Computed values

With r²SCAN+rVV10, we obtain for the band of the bend of OH bonded to Ga and In (the highest in wavenumber of 3 such; one mode per cell) at the reacting site after the step O-H* + O-SiH2(NEt2)* → (O)2SiH2* + HNEt2 (earlier: SiH2(NEt2)2 binds at O-H and loses NEt2 as HNEt2) on a-InGaZnO₄ (6.9 OH/nm²) (cell area 1.2 nm²) (remark: such values missed their lab check in r2SCAN+rVV10; one small patch, and a learned potential made the glass; the product may have lower forms) a band position (harmonic approximation) of 1074 cm⁻¹ and a harmonic frequency ω of the deuterated analog (D for H) of 791 cm⁻¹.

With r²SCAN+rVV10, we obtain for the band of the Si-O stretch of OH bonded to Si (the lower in wavenumber of 2 such; one mode per cell) at the reacting site before the step O-H* + O-SiCl3* → (O)2SiCl2* + HCl (earlier: SiCl4 binds at O-H and loses Cl as HCl) on a-SiO₂ (4.1 OH/nm²) (cell area 1.5 nm²) (remark: such values missed their lab check in r2SCAN+rVV10; one small patch, and a learned potential made the glass) a band position (harmonic approximation) of 936 cm⁻¹ and a harmonic frequency ω of the deuterated analog (D for H) of 927 cm⁻¹.